dehydrated a-SiO2 (1.4 free OH nm⁻², strained and exposed Si), bis(ethylcyclopentadienyl)ruthenium adsorbed on a full inhibitor layer of (dimethylamino)trimethylsilane (bound by SiMe3(NMe2) → SiC3H9* + C2H6N*; 0.7 per nm²), 1.45 nm² cell, gas at 10 Pa
functional: transition-state theory on ωB97M-V//r²SCAN+rVV10
remark: not checked against measurements; one patch of a glass that a learned potential made; the slab has a lower form; with estimated vibrations
log10 of the equilibrium fractional coverage by the intact molecule at 250 °C, ignoring reactions: -4.2

disordered RuO2/Ru(0001) with 3.8 OH nm⁻², a stand-in for ruthenium's native oxide, tetrakis(dimethylamido)hafnium adsorbed on a full inhibitor layer of 3-hexyne (bound by hexyne → C6H10*; 0.6 per nm²), 1.57 nm² cell, gas at 10 Pa
functional: transition-state theory on optB88-vdW//r²SCAN+rVV10
remark: not checked against measurements; its electronic state is in doubt; one patch of a glass that a learned potential made; with estimated vibrations
log10 of the equilibrium fractional coverage by the intact molecule at 250 °C, ignoring reactions: 0.0

amorphous HfO2 with 6.7 OH per nm², HfCl4 adsorbed on a full inhibitor layer of butyl(dimethylamino)dimethylsilane (bound by SiMe2(nBu)(NMe2) + H* → SiC6H15* + C2H7N; 2.5 per nm²), less one molecule per cell,, 1.19 nm² cell, gas at 10 Pa
functional: transition-state theory on HSE06-D3(BJ)//r²SCAN+rVV10
remark: not checked against measurements; one patch of a glass that a learned potential made; with estimated vibrations
log10 of the equilibrium fractional coverage by the intact molecule at 250 °C, ignoring reactions: 0.0

bare tungsten(110), bis(cyclopentadienyl)dihydridomolybdenum adsorbed on a full inhibitor layer of aniline (bound by aniline → C6H6N* + ½ H2; 2.7 per nm²), 1.48 nm² cell, gas at 10 Pa
functional: transition-state theory on optB88-vdW//r²SCAN+rVV10
remark: not checked against measurements; with estimated vibrations
log10 of the equilibrium fractional coverage by the intact molecule at 250 °C, ignoring reactions: -4.3

clean TiN(100), tricarbonyl(1,3-cyclohexadiene)ruthenium adsorbed on a full inhibitor layer of 3-hexyne (bound by hexyne → C6H9* + ½ H2; 2.8 per nm²), less one molecule per cell,, 1.78 nm² cell, gas at 10 Pa
functional: transition-state theory on rev-vdW-DF2//r²SCAN+rVV10
remark: not checked against measurements; with estimated vibrations
log10 of the equilibrium fractional coverage by the intact molecule at 250 °C, ignoring reactions: -8.5

bare ruthenium(0001), tris(acetylacetonato)ruthenium adsorbed on a full inhibitor layer of butanethiol (bound by BuSH → C4H9S* + ½ H2; 5.7 per nm²), less one molecule per cell,, 1.57 nm² cell, gas at 10 Pa
functional: transition-state theory on r²SCAN+rVV10
remark: not checked against measurements; with estimated vibrations
log10 of the equilibrium fractional coverage by the intact molecule at 250 °C, ignoring reactions: -7.9

AlN(0001), with NH2 on three in four of the top Al atoms and NH3 on the rest, carrying the product of N-H* + MoO2(acac)2 → N-MoO(OH)(acac)2*, H2 adsorbed, 1.00 nm² cell, gas at 10 Pa
functional: transition-state theory on r²SCAN+rVV10
remark: not checked against measurements; the polar slab has an unscreened field; the precursor's own reaction is doubtful; the reference surface relaxed to a lower form
log10 of the equilibrium fractional coverage by the intact molecule at 250 °C, ignoring reactions: -7.7

amorphous MoO3 with 4.1 OH per nm² (a model of molybdenum's native oxide), carrying the product of O-H* + Ru(C6H6)(chd) → O-Ru(C6H6)(chd·H)*, H2 adsorbed, 1.46 nm² cell, gas at 10 Pa
functional: transition-state theory on HSE06-D3(BJ)//r²SCAN+rVV10
remark: not checked against measurements; one patch of a glass that a learned potential made; the precursor's own reaction is doubtful
log10 of the equilibrium fractional coverage by the intact molecule at 250 °C, ignoring reactions: -7.7

molybdenum (110) surface with an ordered (2×1) oxygen adlayer in three-fold hollows at half-monolayer coverage, bis(ethylcyclopentadienyl)ruthenium adsorbed on a full inhibitor layer of (dimethylamino)trimethylsilane (bound by SiMe3(NMe2) → SiC3H9* + C2H6N*; 1.1 per nm²), less one molecule per cell,, 1.82 nm² cell, gas at 10 Pa
functional: transition-state theory on r²SCAN+rVV10
remark: not checked against measurements; with estimated vibrations
log10 of the equilibrium fractional coverage by the intact molecule at 250 °C, ignoring reactions: -4.4

amorphous Al2O3 with 7.2 F per nm², tetrakis(ethylmethylamido)hafnium adsorbed, 2.22 nm² cell, gas at 10 Pa
functional: transition-state theory on r²SCAN+rVV10
remark: not checked against measurements; includes a rearrangement of the surface; one patch of a glass that a learned potential made; the slab has a lower form
log10 of the equilibrium fractional coverage by the intact molecule at 250 °C, ignoring reactions: 0.0

bare copper(111), (cyclopentadienyl)tris(dimethylamido)hafnium adsorbed on a full inhibitor layer of isopropanol (bound by iPrOH → C3H7O* + ½ H2; 3.4 per nm²), 1.48 nm² cell, gas at 10 Pa
functional: transition-state theory on optB88-vdW//r²SCAN+rVV10
remark: not checked against measurements; with estimated vibrations
log10 of the equilibrium fractional coverage by the intact molecule at 250 °C, ignoring reactions: -7.8

amorphous Si3N4 surface with 4.3 F atoms and 4.3 NH groups per nm², bis(ethylbenzene)molybdenum adsorbed, 1.16 nm² cell, gas at 10 Pa
functional: transition-state theory on optB88-vdW//r²SCAN+rVV10
remark: not checked against measurements; a structure isn't fully relaxed; crowded by its periodic images; one patch of a glass that a learned potential made; the slab has a lower form
log10 of the equilibrium fractional coverage by the intact molecule at 250 °C, ignoring reactions: -3.3